OFR2 run on indium cobalt bismuth antimonide In₄Co₄BiSb₃ (No. 215), uniaxial [110] strain of +2% finished: average DOS within approximately ±0.4 eV of the Fermi level = 0.789 states/eV per atom
MS2 run on zirconium niobium aluminum carbide ZrNb₂AlC₂ (No. 194) finished: average DOS within approximately ±0.4 eV of the Fermi level = 0.302 states/eV per atom
WC run on hafnium molybdenum germanide HfMoGe (No. 62), uniaxial [010] strain of +1.5% finished: average DOS within approximately ±0.4 eV of the Fermi level = 0.469 states/eV per atom
HSEsol run on GePb₃C₃Sn (No. 8) finished: average DOS within approximately ±0.4 eV of the Fermi level = 0.040 states/eV per atom
r2SCAN+SOC run on Pt-Ga compound Pt₅Ga (No. 2) finished: average DOS within approximately ±0.4 eV of the Fermi level = 0.814 states/eV per atom
DFT (PBEsol) run on Hf-Zr-Zn-Al compound HfZr₂Zn₃Al₆ (No. 12) finished: average DOS within approximately ±0.4 eV of the Fermi level = 0.269 states/eV per atom, Hill-averaged shear modulus GH = 83.95 GPa, E_Hill = 201.9 GPa, highest Γ-point phonon frequency of the simulation cell = 353.0 cm-1, mixing energy relative to HfZnAl₂ and ZrZnAl₂ in the P4/mmm structure = 0.054 meV per atom, ν (Hill average) = 0.203
DFT (PBEsol) run on LaFeMnSi2 (F222) finished: average DOS within approximately ±0.4 eV of the Fermi level = 0.769 states/eV per atom, spin polarisation in the vicinity of the Fermi level = -28.38 %, highest Γ-point phonon frequency of the simulation cell = 405.2 cm-1, max. atomic spin moment ms = 2.121 Bohr magnetons
DFT (r2SCAN) run on Ti-In compound Ti₅In (No. 10) finished: average DOS within approximately ±0.4 eV of the Fermi level = 1.223 states/eV per atom
GAM run on Nb-W-Mo compound NbWMo₃ (No. 63) finished: average DOS within approximately ±0.4 eV of the Fermi level = 0.451 states/eV per atom, Hill-averaged shear modulus GH = 149.5 GPa, E_Hill = 374.9 GPa, highest Γ-point phonon frequency of the simulation cell = 279.2 cm-1, ν (Hill average) = 0.254, polycrystalline longitudinal elastic wave velocity vl = 6.252 km s⁻¹
DFT (PBEsol) run on Cu₄Ca₄SbAs₃ (No. 107) finished: average DOS within approximately ±0.4 eV of the Fermi level = 0.137 states/eV per atom, Hill-averaged shear modulus GH = 39.74 GPa, E_Hill = 99.26 GPa, highest Γ-point phonon frequency of the simulation cell = 228.9 cm-1, mixing energy relative to CaCuAs and CaCuSb in the P4/nmm structure = 10.67 meV per atom, ν (Hill average) = 0.249
DFT (r2SCAN) run on indium vanadium nickel selenide In₃V₂NiSe₆ (No. 189) finished: average DOS within approximately ±0.4 eV of the Fermi level = 0.466 states/eV per atom, spin polarisation in the vicinity of the Fermi level = 54.34 %, highest Γ-point phonon frequency of the simulation cell = 297.8 cm-1, max. atomic spin moment ms = 1.370 Bohr magnetons
DFT (LDA) run on AgPS (No. 62), P = 3 GPa finished: average DOS within approximately ±0.4 eV of the Fermi level = 0.076 states/eV per atom
DFT (PBEsol) run on La-Pt-Cu-Ag compound La₄Pt₂Cu₅Ag (No. 42) finished: average DOS within approximately ±0.4 eV of the Fermi level = 0.632 states/eV per atom, Hill-averaged shear modulus GH = 16.40 GPa, E_Hill = 46.16 GPa, highest Γ-point phonon frequency of the simulation cell = 205.5 cm-1, ν (Hill average) = 0.407, polycrystalline longitudinal elastic wave velocity vl = 3.402 km s⁻¹
DFT (PBEsol) run on Ti2TaMoNb2C6 (C2), -1.5% biaxial strain in the (001) plane, other dimensions held finished: average DOS within approximately ±0.4 eV of the Fermi level = 0.330 states/eV per atom, E_strain = 11.45 meV per atom, direction-averaged in-plane stress σip (positive for tension) = -12.09 GPa
DFT (PBEsol) run on Co-Zn-Sn compound Co₂ZnSn (No. 139) finished: average DOS within approximately ±0.4 eV of the Fermi level = 0.674 states/eV per atom, spin polarisation in the vicinity of the Fermi level = 6.62 %, max. atomic spin moment ms = 0.203 Bohr magnetons
DFT (r2SCAN) run on AuAg2Sn (C2/m) finished: average DOS within approximately ±0.4 eV of the Fermi level = 0.298 states/eV per atom
DFT (PBEsol) run on tungsten zinc oxide W₂ZnO₄ (No. 227), -2.25% (111) biaxial strain, out-of-plane dimension fixed finished: average DOS within approximately ±0.4 eV of the Fermi level = 0.360 states/eV per atom, direction-averaged in-plane stress σip (positive for tension) = -12.60 GPa
MS1 run on calcium copper oxide Ca₃Cu₂O₅ (No. 71) finished: average DOS within approximately ±0.4 eV of the Fermi level = 0.190 states/eV per atom
r2SCAN+rVV10 run on scandium ruthenium cobalt carbide ScRuCo₂C (No. 123) finished: average DOS within approximately ±0.4 eV of the Fermi level = 0.398 states/eV per atom, spin polarisation in the vicinity of the Fermi level = -16.27 %, max. atomic spin moment ms = 0.988 Bohr magnetons
DFT (LDA) run on barium strontium niobium oxide BaSrNb₂O₆ (No. 225) finished: average DOS within approximately ±0.4 eV of the Fermi level = 0.239 states/eV per atom, Hill-averaged shear modulus GH = 94.35 GPa, E_Hill = 244.7 GPa, ν (Hill average) = 0.297, polycrystalline longitudinal elastic wave velocity vl = 7.167 km s⁻¹, transverse sound velocity vt of the polycrystalline aggregate = 3.853 km s⁻¹
vdW-DF-C09 run on SnWS4 (P1) finished: average DOS within approximately ±0.4 eV of the Fermi level = 0.380 states/eV per atom
hybrid DFT (HSE06) run on calcium gold bismuth arsenide Ca₄Au₄Bi₃As (No. 44) finished: average DOS within approximately ±0.4 eV of the Fermi level = 0.105 states/eV per atom
mBEEF run on Ti-Nb-W-Al compound TiNbWAl (No. 119) finished: average DOS within approximately ±0.4 eV of the Fermi level = 0.581 states/eV per atom
DFT (r2SCAN) run on hafnium vanadium carbide HfV₃C₄ (No. 221) finished: average DOS within approximately ±0.4 eV of the Fermi level = 0.518 states/eV per atom, highest Γ-point phonon frequency of the simulation cell = 800.3 cm-1, mixing energy relative to HfC and VC in the Fm3̄m structure = 154.3 meV per atom